| Formula | Space group | System | Method | Remark | Formation energy [eV] |
|---|---|---|---|---|---|
| monoclinic Hf6C5O | C2/m | neutral C-site vacancy (VC) (site 2 of 3), 36 atoms per supercell, pure elements as reference | DFT (r2SCAN) | - | 2.31 |
| monoclinic ZrSnS4 | C2/m | neutral interstitial Sn (Sn_{i}), 36 atoms per supercell, pure elements as reference | rVV10 | - | 0.47 |
| monoclinic Rb2Ti6O13 (rubidium hexatitanate) | C2/m | neutral Ti-site vacancy (VTi) (site 1 of 3), 42 atoms per supercell, pure elements as reference | hybrid DFT (HSE06) | - | 13.44 |
| triclinic FePO4 (iron(III) phosphate) | P-1 | neutral Fe-site vacancy (VFe), 36 atoms per supercell, pure elements as reference | DFT (r2SCAN) | doubtful | 9.13 |